First-principles data

At the r²SCAN+D4 level, disulphur dinitride (S2N2) in No. 14 shows a net magnetic moment μ of 0.0 μ_B/atom. At the DFT-r2SCAN level, MgB4 in Imma shows a net magnetic moment μ of 0.0 μ_B/atom. At the DFT-r2SCAN level, LiNiFe4O8 in R3m shows a net magnetic moment μ of 0.8 μ_B/atom. At the r²SCAN+rVV10 level, Hg5O3Br in P-1 shows a net magnetic moment μ of 0.0 μ_B/atom. At the DFT-r2SCAN level, SmAu2Ge2 in No. 139 (remark: 4f moments left out) shows a net magnetic moment μ of 0.0 μ_B/atom. At the r²SCAN+U level, CsSr2Cr2F11 in I4/mmm shows a net magnetic moment μ of 0.0 μ_B/atom. At the DFT-PBE level, EuGa in No. 221 shows a net magnetic moment μ of 0.0 μ_B/atom. At the DFT-r2SCAN level, Rb2Np3O10 in I4/mmm shows a net magnetic moment μ of 0.0 μ_B/atom.